Compound, Space group, System, Method, Result
Sc3Hf2N4, "R-3m, rhombohedral", +1% strain applied along the [0001] axis, HSE06, mean density of states in a window of roughly ±0.2 eV centred on EF 0.241 states/eV per atom; total energy per atom referenced to zero strain 1.182 meV atom⁻¹; tension-positive uniaxial stress 2.934 GPa
GeF4, "C2/c, monoclinic", -, r2SCAN+D3(BJ), enthalpy of formation -2.50 eV/atom